Computed values

At the DFT (PBEsol) level, Al2ZrO5 in Cmcm (-1% biaxial strain in the (001) plane) shows an E(ε) − E(0) of 2.149 meV/atom and an average in-plane normal stress (+ tensile, − compressive) of -3.106 GPa. At the AM05 level, Al₃NAs₂ in I-4m2 (ε_[110] = +0.75%, uniaxial) shows an E(ε) − E(0) of 0.362 meV/atom and an axial stress under uniaxial loading (tensile positive) of 0.892 GPa.